We ran LAK on r2SCAN geometries on an O atom (bonded to 2 In and 1 Ga at 1.83 to 2.28 Å) in amorphous phase of In-Ga-Zn-O with 3:2:1 cation stoichiometry (quenched structure 7, no defects) (remark: such values missed their lab check; a learned potential made the glass) and found that its ¹⁷O quadrupole coupling C_Q (eQV_zz/h) is -3.53 MHz.

When a pair made of antisite Si on the Hf sublattice and antisite Si on the Hf sublattice in hafnon (HfSiO₄) (most stable geometry for each charge state) is calculated with HSEsol (remark: not checked against measurements), the (+1/0) thermodynamic transition level above the valence band edge is 0.47 eV, the pressure dependence of the (+1/0) level above E_V, d(E_T − E_V)/dP is -130 meV/GPa and the d[E_C − ε(+1/0)]/dP is 153 meV/GPa.

We ran r2SCAN+rVV10 on a shorted capacitor of wurtzite ZnO (0001) between Co(0001) electrodes (8 cation planes thick, hcp Co strained to fit the film, abrupt single-domain model, planes counted from the interface that the polarization points away from) (remark: not checked against measurements; an electrode reconstructed) and found that its polar cation–anion off-centring along the film normal in cation layer 7 is 0.64 Å and its polar cation–anion off-centring along the film normal in cation layer 8 is 0.72 Å.

When Sc/F co-doped SrZrO₃ perovskite (1 Sc replacing Zr and 1 F replacing O per 8 f.u.) (zero-stress geometry in P1, lowest-energy atomic arrangement found, axes chosen so that a_pc ≤ b_pc ≤ c_pc) is calculated with PBEsol on r2SCAN+rVV10 geometries (remark: this method missed its lab check), the electronic contribution to the permittivity along a is 4.58, the optical dielectric constant along the b axis is 4.59 and the c-axis electronic dielectric constant is 4.46.

When the solution-phase equilibrium [Mn(C₂HO₄)(H₂O)₄]⁺ ⇄ [Mn(C₂O₄)(H₂O)₄] + H⁺ (solvent: water) (ligand, in any protonation state: oxalate) is calculated with r2SCAN-D4/SMD//B3LYP-D4 with no outer waters and a literature proton hydration energy (remark: the same calculation in ωB97M-V/SMD missed its lab check; the method's mean absolute error on like measurements is 4.0 log units), the ionisation constant pKa at 25 °C is 0.0.

We ran binary-encounter-Bethe (BEB) theory on G0W0 levels//ωB97X-D3(BJ) on gaseous AlCl3(CO) (name: carbonyltrichloroaluminium) (remark: not checked against measurements) and found that its total electron-impact ionization cross section at 100 eV is 14.7 Å², its total electron-impact ionization cross section at 200 eV is 11.4 Å², its total electron-impact ionization cross section at 500 eV is 6.61 Å² and its total electron-impact ionization cross section at 1000 eV is 3.98 Å².

When the removal of one surface atom as CH4(g) on 4H-SiC(0001), with one H on each top Si atom, after adsorbing 12.2 H per nm² (0.98 nm² cell) is calculated with HSE06//r2SCAN+rVV10 (remark: not checked against measurements; a rebuilt layer, which a real surface needn't reach; an upper bound; on the hexagonally stacked one of this polytype's two terraces), the E_removal (easiest site found, any ligands from the surface) is 1.60 eV.

We ran r2SCAN+rVV10 on a lone ruthenium atom on copper (111) carrying 25% of a monolayer of chlorine (remark: the added element's arrangement is assumed) and found that its d_min(adatom–Cl) at the saddle point of the lowest-energy hopping path is 2.38 Å, its height above the topmost atom of the clean surface at the saddle point of the lowest-barrier hop is 0.16 Å, its Bader charge at the transition state of the lowest-barrier hop is 0.64 e and its absolute Hirshfeld spin moment of the adatom at the saddle point of the easiest hop is 2.28 Bohr magnetons.

When an O atom (bonded to 4 In; to 3 In and 1 Zn without the defect; 3.45 Å from the defect) at an O vacancy holding one H (charge -1; as H on metal; the missing O was bonded to 2 In and 1 Zn; nearest metals In at 1.4 Å, In at 2.0 Å, Zn at 3.1 Å, Zn at 3.2 Å and In at 3.7 Å) in a-InZnO (In:Zn = 2:1) is calculated with LAK on r2SCAN geometries (remark: such values missed their lab check; a learned potential made the glass; metals trap two of the electrons, and in HSE06 such forms are almost never as stable as charge +1; includes a lasting rearrangement of the glass; the sign means little, as η is near 1), the ¹⁷O quadrupole coupling C_Q (eQV_zz/h) is -2.07 MHz.

When an In atom (bonded to 5 O; 2.44 Å from the defect) at an O vacancy holding one H (charge +1; as H on metal; the missing O was bonded to 1 In and 2 Ga; nearest metals Ga at 1.8 Å, Ga at 1.9 Å, In at 2.4 Å, Ga at 3.2 Å and Ga at 3.5 Å) in amorphous phase of In-Ga-Zn-O with 1:4:1 cation stoichiometry is calculated with DFT (r2SCAN) (remark: such values missed their lab check, which had only other elements; a learned potential made the glass), the ¹¹⁵In quadrupole coupling C_Q (eQV_zz/h) is 281 MHz and the quadrupole asymmetry parameter η is 0.44.

When the reaction Ti(CH3CH(CH3)O)4(g) + 3 Al(CH3)3(g) → Al3Ti(s) + 4 CH3CHCH2(g) + 5/3 CH3CCH(g) + 4 CO(g) + 73/6 H2(g) is calculated with optB88-vdW//rev-vdW-DF2 (remark: this method missed its lab check, putting depositions too far uphill), the reaction energy from total electronic energies is 18.80 eV, the free energy of reaction, ΔG_r, at 200 °C and a partial pressure of 1 bar for each gas is 5.36 eV, the free energy of reaction, ΔG_r, at 300 °C and a partial pressure of 1 bar for each gas is 3.12 eV and the free energy of reaction, ΔG_r, at 400 °C and a partial pressure of 1 bar for each gas is 0.86 eV.

When the reaction N2H4* → 2 NH2* on Ru(10-15) precovered with 2.4 Me-amd per nm² (1.69 nm² cell, Me-amd: N,N'-dimethylacetamidinate) is calculated with harmonic transition-state theory on RPBE//rev-vdW-DF2, the log10(k_1/s⁻¹), forward step, T = 200 °C is 9.7, the log10(k_1/s⁻¹), forward step, T = 300 °C is 10.3, the log10(k_1/s⁻¹), forward step, T = 400 °C is 10.7 and the log10 of the reverse rate constant in s⁻¹ at 300 °C, per site at unit coverages is -4.7.

When an added Ag atom in a-Ni₆₀Nb₄₀ (largest-void insertion with ionic relaxation, mean of the per-site values) is calculated with DFT (r2SCAN) (remark: not checked against measurements; a learned potential made the glass; other atoms move most in some hops), the E_sol at the saddle point of the easiest hop, referenced to bulk Ag is 3.15 eV.

When the reaction Rh(EtCp)(chd)* → Rh(cyclo[C(CHCH3)CHCHCHCH])(chd)* + H* on Rh(211) precovered with 7.9 NH per nm² (1.78 nm² cell, chd: 1,3-cyclohexadiene) is calculated with harmonic transition-state theory on RPBE//rev-vdW-DF2 (remark: may be too fast, as any rise to the separated fragments isn't counted), the log₁₀ of the reaction probability per gas-surface collision at 300 °C, without blocking by the layer is -21.1.

We ran hybrid DFT (HSE06) on a pair made of substitutional Ga on the Zr site and substitutional N on the O site in monoclinic ZrO₂ (charge +1, spin 1/2, on the O site with 3 Zr at a mean 2.09 Å, about C1 symmetry, nucleus: Zr with 6 O at 2.03 to 2.30 Å and 1 N at 2.23 Å, 2.23 Å from the atom with the most spin) (remark: this charge is never the stable one; the isotropic part is numerically unsure by about 3 MHz; the isotropic part lacks core polarization) and found that its isotropic hyperfine parameter a for zirconium-91 is 7.68 MHz.

When a Ga dangling bond (backed by two As and one O) with Ge in place of the Ga near the interface of Al2O3 on Ga-terminated GaAs(001) (0.7 Å into the GaAs from interface 1, the upper cation-terminated (001) face of GaAs against Al2O3) is calculated with hybrid DFT (HSE06) (remark: one site in one model; one charge is only metastable; this method missed its lab check), the (+2/+1) charge transition level above the VBM of GaAs is -0.24 eV.